Crystal, Space group, System, Functional, Result
elpasolite Cs2NaBiF6, Fm-3m, -, DFT-LDA, Poisson's ratio ν_H in the Hill approximation 0.292; polycrystalline longitudinal elastic wave velocity v_l 3.701 km/s; transverse elastic wave velocity in the polycrystal 2.005 km/s; Debye temperature Θ_D from the average sound velocity 255.3 K
trigonal GaVCGe, P3m1, P = 1.5 GPa, DFT (PBEsol), total magnetic moment per atom 0.18 μ_B/atom